First-principles data

Task: estimate the HSE06 ΔSCF on r²SCAN geometries result for Mg on In's site next to Zr on In's site in bixbyite In2O3 (space group Ia-3) (charge 0, on the In site with 6 O at 2.18 Å and the In site with 6 O at 2.13 to 2.23 Å, atom: O with 2 In at 2.13 to 2.20 Å, 1 Zr at 2.14 Å and 1 Mg at 2.20 Å, 2.1 Å from the defect) (remark: such values missed their lab check).
Answer: O 1s BE shift vs. pristine crystal -0.10 eV

Q: What does r²SCAN ΔSCF give for a hydroxyl's O at an O vacancy holding two H (charge +2) in a-InGaZnO (In:Ga:Zn = 2:1:2) (remark: a learned potential made the glass; without the cell's charged background, about 0.2 eV higher per unit of positive charge; some sites aren't minima in HSE06; some sites include a lasting rearrangement of the glass)?
A: The average O 1s binding energy shift of 7 sites with respect to the O average in the defect-free film is 1.48 eV, the lowest O 1s core-level shift among 7 sites, relative to the mean O 1s binding energy of the defect-free film is 1.04 eV and the maximum ΔE_B(O 1s) over 7 sites, referenced to the mean for O in the defect-free film is 1.86 eV.

Task: estimate the HSE06 ΔSCF on r²SCAN geometries result for an O atom (of a hydroxyl; neighbours Zn at 1.96 Å (which has 4 O), In at 2.18 Å (6 O); H at 0.979 Å; 0.98 Å from the defect) at interstitial H (charge +1; as a hydroxyl; nearest metals Zn at 2.4 Å, Zn at 2.5 Å, In at 2.6 Å, Zn at 2.6 Å and Zn at 3.0 Å) in amorphous In-Zn oxide (In:Zn = 2:1) (remark: a learned potential made the glass; without the cell's charged background, about 0.2 eV higher per unit of positive charge).
Answer: O 1s core-level binding energy shift relative to the O average in the defect-free film 1.48 eV

Task: estimate the PBEsol ΔSCF on HSE06 geometries result for an O atom (bonded to 1 Si at 1.61 Å and 1 Zr at 2.05 Å with an angle of 95°; 2.1 Å from the defect's centre; 2.4 Å into the amorphous SiO2 from the SiO2/ZrO2 interface nearest the channel's upper face) at interstitial H (charge -1; 2.8 Å into the amorphous SiO2 from the Si/SiO2 interface at the channel's upper face) in a stack of ZrO2/SiO2 (IL)/Si(001) (remark: atoms' shifts narrowly missed their lab check; one small model of the interface; atoms move off their sites).
Answer: ΔBE of O 1s (reference: mean line inside the a-SiO2 on top of the channel, defect absent) -2.13 eV, initial-state part of the O 1s shift relative to the mean line inside the amorphous SiO2 on the channel's upper face without the defect -1.47 eV and screening part of the O 1s core-level binding-energy shift vs. the average line in defect-free a-SiO2 on the channel's upper face -0.66 eV

Q: What does r²SCAN ΔSCF on r²SCAN+rVV10 geometries give for an O atom (in O2; bonded to O, and to Ga of the surface) of reacted O3 (split into O2 (on As and Ga) and O (on As and Ga)) on bare In0.5Ga0.5As(110) (coverage 0.69 per nm²) (remark: not checked against measurements; the alloy is an ordered stand-in; other products may be lower; less sure, as electrons probably drifted into a level that the hole pulls down)?
A: The core-level O 1s binding-energy shift relative to O bonded to 2 O in gaseous O3 is -11.35 eV and the O 1s CLS, final-state (screening) term, relative to O bonded to 2 O in gaseous O3 is -4.51 eV.

Task: estimate the r²SCAN ΔSCF result for an O atom (of a hydroxyl; neighbours In at 2.22 Å (which has 6 O), In at 2.23 Å (6 O), In at 2.27 Å (6 O); H at 0.989 Å; 0.99 Å from the defect) at interstitial H (charge -1; as a hydroxyl; nearest metals In at 2.6 Å, In at 2.7 Å, In at 2.7 Å, In at 2.8 Å and In at 2.9 Å) in amorphous In-Ga-Zn oxide (In:Ga:Zn = 2:3:1) (remark: a learned potential made the glass; it may ionize in a larger cell; metals trap two of the electrons, and in HSE06 such forms are almost never as stable as charge +1; includes a lasting rearrangement of the glass; without the cell's charged background, about 0.2 eV higher per unit of positive charge).
Answer: O 1s core-level binding energy shift relative to the O average in the defect-free film 0.61 eV

Q: What does HSE06 ΔSCF on r²SCAN geometries give for an O atom (neighbours Ga at 1.77 Å (which has 4 O), Ga at 1.78 Å (4 O); 3.11 Å from the defect) at interstitial H (charge -1; as H on metal; nearest metals Ga at 1.5 Å, In at 2.5 Å, Ga at 2.8 Å, Ga at 2.9 Å and Ga at 3.2 Å) in a-InGaO (In:Ga = 1:5) (remark: not checked against measurements; a learned potential made the glass; usually not the lowest form at this charge; without the cell's charged background, about 0.2 eV higher per unit of positive charge)?
A: The O 1s core-level binding energy shift relative to the O average in the defect-free film is -0.55 eV.

Q: What does HSE06 ΔSCF on r²SCAN+rVV10 geometries give for an O atom (in CH3O3S; bonded to S, and to Sn of the surface) of the adsorbed product of the step OH* + MeSO3H → O3SMe* + H2O on hydroxylated rutile SnO2(110) with 4.7 terminal and 4.7 bridging OH per nm² (at a coverage of 0.78/nm²) (remark: not checked against measurements; the product may have lower forms)?
A: The shift in oxygen 1s binding energy from that of oxygen bonded to sulfur in methanesulfonic acid vapor is -1.06 eV.

Task: estimate the HSE06 ΔSCF on r²SCAN geometries result for an O atom (neighbours Ga at 1.90 Å (which has 5 O), In at 2.12 Å (5 O), In at 2.14 Å (5 O); 2.47 Å from the defect) at interstitial H (charge -1; as H on metal; nearest metals Ga at 1.6 Å, In at 2.1 Å, Ga at 2.8 Å, Ga at 2.8 Å and Ga at 2.8 Å) in a-InGaO (In:Ga = 1:2) (remark: not checked against measurements; a learned potential made the glass; usually not the lowest form at this charge; without the cell's charged background, about 0.2 eV higher per unit of positive charge).
Answer: O 1s core-level binding energy shift relative to the O average in the defect-free film -0.78 eV

Q: What does r²SCAN ΔSCF give for an O atom (neighbours In at 2.17 Å (which has 4 O), In at 2.18 Å (5 O), In at 2.19 Å (6 O), In at 2.33 Å (6 O); 3.61 Å from the defect) at an O vacancy holding two H (charge 0; as two H on metals; the missing O was bonded to 2 In and 1 Zn; nearest metals Zn at 1.9 Å, In at 2.2 Å, In at 2.4 Å, Zn at 3.2 Å and In at 3.4 Å) in amorphous In-Zn oxide (In:Zn = 5:1) (remark: not checked against measurements; a learned potential made the glass; the structure isn't a minimum in HSE06)?
A: The O 1s core-level binding energy shift relative to the O average in the defect-free film is 0.11 eV.

Q: What does r²SCAN ΔSCF on HSE06 geometries give for an O atom (bonded to 3 Zn at 1.97 to 2.10 Å and 1 In at 2.10 Å; 2.9 Å from the defect's centre; 2.9 Å into the amorphous InGaZn4O7 from the interface) at an O vacancy with added N (charge -1; 2.1 Å into the amorphous InGaZn4O7 from the interface) in a stack of amorphous Al2O3/amorphous InGaZn4O7 heterostructure (remark: atoms' shifts narrowly missed their lab check; one small model of the interface)?
A: The E_B − ⟨E_B⟩ for O 1s (average taken inside the amorphous InGaZn4O7 without the defect) is -1.06 eV.

Task: estimate the HSE06 ΔSCF result for an O atom (bonded to 2 Si at 1.60 to 1.63 Å with an angle of 133°; 3.3 Å from the defect's centre; 1.3 Å into the amorphous SiO2 from the interface) at a Ge dangling bond (backed by three Si) (charge 0; spin moment 1 μB; 0.6 Å into the Si0.75Ge0.25 from the interface) in a stack of SiO2 on relaxed Si0.75Ge0.25(001) (remark: atoms' shifts narrowly missed their lab check; one small model of the interface; the alloy is an ordered stand-in; the mean of any spin-split line).
Answer: O 1s binding energy shift with respect to the same atom without the defect -0.04 eV

Task: estimate the PBEsol ΔSCF on HSE06 geometries result for an O atom (bonded to 1 W at 1.78 Å and 1 Ga at 1.90 Å with an angle of 133°; bonded to the added W; 2.4 Å into the amorphous In3GaZn2O8 from the interface) at W on In's site with added H (charge +4; 4.5 Å into the amorphous In3GaZn2O8 from the interface) in a stack of amorphous HfO2 on amorphous In3GaZn2O8 (remark: atoms' shifts narrowly missed their lab check; one small model of the interface; includes a wider rearrangement of the stack).
Answer: O 1s binding energy shift with respect to the same atom without the defect 1.47 eV, initial-state contribution to the O 1s core-level shift relative to the same atom without the defect 1.40 eV and final-state (screening) contribution to the O 1s binding energy shift relative to the same atom in the defect-free structure 0.07 eV

Q: What does PBEsol ΔSCF on r²SCAN geometries give for an O atom (bonded to 1 Mo at 1.93 Å and 1 Hf at 1.98 Å with an angle of 111°; 2.4 Å from the defect's centre; 2.0 Å into the monoclinic HfO2(010) from the electrode's outer plane) at interstitial H (4.1 Å into the monoclinic HfO2(010) from the electrode's outer plane) in a stack of Mo(110)–monoclinic HfO2(010)–Mo(110) junction with O added at an areal density of 5.6 nm⁻² (remark: atoms' shifts narrowly missed their lab check; one small model of the interface; includes a wider rearrangement of the stack; atoms move off their sites; the shift's zero is unsure by a few tenths of an eV)?
A: The O 1s BE shift (zero at the mean line of defect-free monoclinic HfO2(010), 3–5.5 Å from the metal) is -1.38 eV, the O 1s initial-state BE shift relative to the average for atoms between 3 and 5.5 Å from the metal in pristine monoclinic HfO2(010) is -0.54 eV and the O 1s core-level shift due to final-state effects, taking as reference the mean line 3 to 5.5 Å from the metal in the defect-free monoclinic HfO2(010) film is -0.84 eV.

Q: What does PBEsol ΔSCF on r²SCAN+rVV10 geometries give for an O atom (bonded to H and C) of intact adsorbed HCOOH on clean Cu2O(111) surface (at a coverage of 0.81/nm²) (remark: not checked against measurements; another termination may be more stable; the surface is metastable, as it has a lower form; partly dissociated, with a bond stretched by over 18%; includes a rearrangement of the slab; less sure, as electrons probably drifted into a level that the hole pulls down)?
A: The binding-energy shift ΔE_b of the O 1s photoemission peak, taking O attached to both H and C in gas-phase HCOOH as zero is -2.84 eV.

Q: What does r²SCAN ΔSCF on HSE06 geometries give for an O atom (bonded to 2 Ga at 1.83 to 1.85 Å and 1 Zn at 2.11 Å; 2.6 Å from the defect's centre; 3.2 Å into the amorphous InGaZnO4 from the interface) at an O vacancy with 2 N in place of 2 O beside it (charge +6; 4.0 Å into the amorphous InGaZnO4 from the interface) in a stack of a-SiO2/a-InGaZnO4 stack (model 2) (remark: atoms' shifts narrowly missed their lab check; one small model of the interface; includes a wider rearrangement of the stack; an unsure alignment; atoms move off their sites; the defect has rebonded away from its first site)?
A: The E_B − ⟨E_B⟩ for O 1s (average taken inside the amorphous InGaZnO4 without the defect) is 1.53 eV.

Q: What does r²SCAN ΔSCF on HSE06 geometries give for an O atom (bonded to 1 Si at 1.64 Å and 1 Hf at 2.02 Å with an angle of 140°; 4.0 Å from the defect's centre; 0.8 Å into the amorphous HfO2 from the interface) at a Si dangling bond (backed by three Si) with N in place of the Si (charge 0; 1.2 Å into the Si from the interface) in a stack of HfO2 layer on the (001) surface of silicon (remark: atoms' shifts narrowly missed their lab check; one small model of the interface)?
A: The O 1s binding energy shift with respect to the same atom without the defect is -0.46 eV.

Task: estimate the LAK ΔSCF on r²SCAN geometries result for an added O atom (bonded to 1 Al at 1.86 Å and 3 Mo at 2.08 to 2.19 Å; 1.1 Å outside the electrode's outer plane) at interstitial O (1.1 Å outside the electrode's outer plane) in a stack of amorphous Al2O3 sandwiched between Mo(110) electrodes with 6.2 additional O atoms/nm² (remark: atoms' shifts narrowly missed their lab check; one small model of the interface; the stack has a lower, rebuilt form; the shift's zero is unsure by a few tenths of an eV).
Answer: O 1s CLS vs. the mean BE 3–5.5 Å from the metal in defect-free a-Al2O3 -1.43 eV

Task: estimate the HSE06 ΔSCF on r²SCAN geometries result for an O atom (neighbours In at 2.05 Å (which has 4 O), Zn at 2.08 Å (5 O), In at 2.20 Å (6 O), In at 2.26 Å (6 O); 1.77 Å from the defect) at an O vacancy (charge +2; the missing O was bonded to 4 In; nearest metals In at 2.0 Å, In at 2.2 Å, In at 2.3 Å, In at 2.3 Å and Ga at 3.4 Å) in a-InGaZnO (In:Ga:Zn = 10:1:1) (remark: not checked against measurements; a learned potential made the glass; without the cell's charged background, about 0.2 eV higher per unit of positive charge).
Answer: O 1s core-level binding energy shift relative to the O average in the defect-free film 0.22 eV

Task: estimate the PBEsol ΔSCF on r²SCAN+rVV10 geometries result for a surface O atom (bonded to H and 2 La, and to Zr of the adsorbate; 0.1 Å above the adsorbate-free surface's top heavy atom) beside the adsorbed product of the step O-H* + Zr(NMe2)4 → O-Zr(NMe2)3* + HNMe2 on hydroxylated hexagonal La2O3(0001) (10.0 OH/nm²) (at a coverage of 0.83/nm²) (remark: its lab check passed, but had no case like this; one of several forms of this termination; the surface is metastable, as it has a lower form; the substrate's O line converged slowly; the product may have lower forms; a little less sure, as it converged slowly).
Answer: O 1s CLS relative to the substrate component 2.40 eV

Task: estimate the RPBE ΔSCF on r²SCAN+rVV10 geometries result for an O atom (bonded to C; O-C 1.14 Å; one of 3 alike) of intact adsorbed dicobalt hexacarbonyl tert-butylacetylene on NiSi(010) (clean surface, Pnma indexing, b = shortest axis) (at a coverage of 0.44/nm²) (remark: not checked against measurements; the thin slab distorts; the surface is metastable, as it has a lower form; partly dissociated, with a bond stretched by over 18%; a bond of the surface opens; a charge-transfer final state, so the main line may lie higher).
Answer: ΔE_B(O 1s) + Φ(adsorbate-free surface), relative to gaseous Co2(CO)6(HC≡CtBu), O bonded to C -2.07 eV

Task: estimate the PBEsol ΔSCF on HSE06 geometries result for an O atom (bonded to 3 Al at 1.72 to 1.87 Å; 3.0 Å from the defect's centre; 2.9 Å into the amorphous Al2O3 from the interface at the Ga face (0001) of GaN) at interstitial H (charge -1; 4.2 Å into the amorphous Al2O3 from the interface at the Ga face (0001) of GaN) in a stack of Al2O3 on (0001)-oriented GaN (remark: atoms' shifts narrowly missed their lab check; one small model of the interface; the glass has partly ordered).
Answer: E_B − ⟨E_B⟩ for O 1s (average taken inside the amorphous Al2O3 without the defect) -1.08 eV, initial-state contribution to the O 1s core-level shift relative to the mean line position inside defect-free amorphous Al2O3 -1.06 eV and O 1s final-state shift, referenced to the mean peak position in the interior of the pristine amorphous Al2O3 -0.02 eV

Q: What does r²SCAN ΔSCF on r²SCAN+rVV10 geometries give for an O atom (bonded to C and Si; one of 2 alike) of intact adsorbed SiPh(OMe)3 on dried amorphous SiO2, with strained, exposed Si and 1.4 free OH per nm² (coverage 0.69 per nm²) (remark: not checked against measurements; one small patch, and a learned potential made the glass; the surface is metastable, as it has a lower form; at best metastable, as a reacted form is lower)?
A: The core-level O 1s binding-energy shift (relative to O bonded to C and Si in gaseous SiPh(OMe)3) is 1.04 eV, the initial-state part of the O 1s shift (relative to O bonded to C and Si in gaseous SiPh(OMe)3) is 1.66 eV and the final-state (screening) part of the O 1s shift (relative to O bonded to C and Si in gaseous SiPh(OMe)3) is -0.62 eV.

Task: estimate the PBEsol ΔSCF on HSE06 geometries result for an O atom (bonded to 3 Al at 1.80 to 1.85 Å; 4.0 Å from the defect's centre; 2.8 Å into the amorphous Al2O3 from the interface) at an O vacancy (charge +2; 0.5 Å into the amorphous Al2O3 from the interface) in a stack of amorphous ZrO2/amorphous Al2O3 heterostructure (remark: atoms' shifts narrowly missed their lab check; one small model of the interface; includes a wider rearrangement of the stack; includes this model's interface dipole; not converged with the cell's size).
Answer: E_B − ⟨E_B⟩ for O 1s (average taken inside the amorphous ZrO2 without the defect) 1.17 eV and initial-state contribution to the O 1s core-level shift relative to the mean line position inside defect-free amorphous ZrO2 0.02 eV